{"formula": "pair of neutral B and Nb atoms in vacuum", "case": "lowest-lying electronic state obtained", "xc": "scalar-relativistic r2SCAN", "energy of the highest occupied orbital at an internuclear distance of 0.125 Å [eV]": -4.52, "energy of the highest occupied orbital at an internuclear distance of 0.15 Å [eV]": -4.59, "energy of the highest occupied orbital at an internuclear distance of 0.2 Å [eV]": -4.70, "energy of the highest occupied orbital at an internuclear distance of 0.25 Å [eV]": -4.27, "energy of the highest occupied orbital at an internuclear distance of 0.3 Å [eV]": -4.15, "energy of the highest occupied orbital at an internuclear distance of 0.35 Å [eV]": -4.07}
{"formula": "an isolated pair of neutral Mg and Br atoms", "case": "lowest electronic state found", "xc": "scalar-relativistic r2SCAN", "energy of the highest occupied orbital at an internuclear distance of 0.5 Å [eV]": -1.93, "energy of the highest occupied orbital at an internuclear distance of 0.7 Å [eV]": -2.23, "energy of the highest occupied orbital at an internuclear distance of 0.8 Å [eV]": -2.59, "energy of the highest occupied orbital at an internuclear distance of 0.9 Å [eV]": -2.77, "energy of the highest occupied orbital at an internuclear distance of 1 Å [eV]": -2.93, "energy of the highest occupied orbital at an internuclear distance of 1.1 Å [eV]": -3.13}
{"formula": "an isolated pair of neutral Sr and Au atoms", "case": "lowest electronic state found", "xc": "scalar-relativistic r2SCAN", "energy of the highest occupied orbital at an internuclear distance of 0.8 Å [eV]": -2.96, "energy of the highest occupied orbital at an internuclear distance of 0.9 Å [eV]": -2.75, "energy of the highest occupied orbital at an internuclear distance of 1 Å [eV]": -2.69, "energy of the highest occupied orbital at an internuclear distance of 1.1 Å [eV]": -2.69, "energy of the highest occupied orbital at an internuclear distance of 1.2 Å [eV]": -2.67, "energy of the highest occupied orbital at an internuclear distance of 1.3 Å [eV]": -2.61}
{"formula": "an isolated pair of neutral B and Sc atoms", "case": "lowest electronic state found", "xc": "scalar-relativistic r2SCAN", "energy of the highest occupied orbital at an internuclear distance of 1.4 Å [eV]": -3.81, "energy of the highest occupied orbital at an internuclear distance of 1.5 Å [eV]": -3.41, "energy of the highest occupied orbital at an internuclear distance of 1.6 Å [eV]": -3.12, "energy of the highest occupied orbital at an internuclear distance of 1.8 Å [eV]": -3.99}
{"formula": "pair of neutral Ca and Ge atoms in vacuum", "case": "lowest-lying electronic state obtained", "xc": "scalar-relativistic r2SCAN", "energy of the highest occupied orbital at an internuclear distance of 0.5 Å [eV]": -3.15, "energy of the highest occupied orbital at an internuclear distance of 0.6 Å [eV]": -3.46, "energy of the highest occupied orbital at an internuclear distance of 0.7 Å [eV]": -3.48, "energy of the highest occupied orbital at an internuclear distance of 0.8 Å [eV]": -3.03, "energy of the highest occupied orbital at an internuclear distance of 0.9 Å [eV]": -3.21, "energy of the highest occupied orbital at an internuclear distance of 1 Å [eV]": -3.76}
{"formula": "pair of neutral K and Sc atoms in vacuum", "case": "lowest-lying electronic state obtained", "xc": "scalar-relativistic r2SCAN", "energy of the highest occupied orbital at an internuclear distance of 0.2 Å [eV]": -5.51, "energy of the highest occupied orbital at an internuclear distance of 0.25 Å [eV]": -3.78, "energy of the highest occupied orbital at an internuclear distance of 0.3 Å [eV]": -3.99, "energy of the highest occupied orbital at an internuclear distance of 0.35 Å [eV]": -3.83, "energy of the highest occupied orbital at an internuclear distance of 0.4 Å [eV]": -3.29, "energy of the highest occupied orbital at an internuclear distance of 0.45 Å [eV]": -3.94}
{"formula": "pair of neutral Sr and Cs atoms in vacuum", "case": "lowest-lying electronic state obtained", "xc": "scalar-relativistic r2SCAN", "energy of the highest occupied orbital at an internuclear distance of 1.4 Å [eV]": -3.30, "energy of the highest occupied orbital at an internuclear distance of 1.5 Å [eV]": -2.72, "energy of the highest occupied orbital at an internuclear distance of 1.6 Å [eV]": -2.60, "energy of the highest occupied orbital at an internuclear distance of 1.8 Å [eV]": -2.03, "energy of the highest occupied orbital at an internuclear distance of 2 Å [eV]": -2.10, "energy of the highest occupied orbital at an internuclear distance of 2.2 Å [eV]": -1.99}
{"formula": "pair of neutral I and Re atoms in vacuum", "case": "lowest-lying electronic state obtained", "xc": "scalar-relativistic r2SCAN", "energy of the highest occupied orbital at an internuclear distance of 0.4 Å [eV]": -5.51, "energy of the highest occupied orbital at an internuclear distance of 0.45 Å [eV]": -4.90, "energy of the highest occupied orbital at an internuclear distance of 0.5 Å [eV]": -4.66, "energy of the highest occupied orbital at an internuclear distance of 0.6 Å [eV]": -3.00, "energy of the highest occupied orbital at an internuclear distance of 0.7 Å [eV]": -3.29, "energy of the highest occupied orbital at an internuclear distance of 0.8 Å [eV]": -3.94}
{"formula": "pair of neutral Be and Na atoms in vacuum", "case": "lowest-lying electronic state obtained", "xc": "scalar-relativistic r2SCAN", "energy of the highest occupied orbital at an internuclear distance of 1.2 Å [eV]": -3.52, "energy of the highest occupied orbital at an internuclear distance of 1.3 Å [eV]": -3.45, "energy of the highest occupied orbital at an internuclear distance of 1.4 Å [eV]": -3.33, "energy of the highest occupied orbital at an internuclear distance of 1.5 Å [eV]": -3.19, "energy of the highest occupied orbital at an internuclear distance of 1.6 Å [eV]": -3.04, "energy of the highest occupied orbital at an internuclear distance of 1.8 Å [eV]": -2.76}